According to rev-vdW-DF2, SnCdO2 [P4mm, #99] has an energy of formation of -1.12 eV per atom.
According to LDA, AlGaO3 [R32] has an energy of formation of -2.93 eV per atom.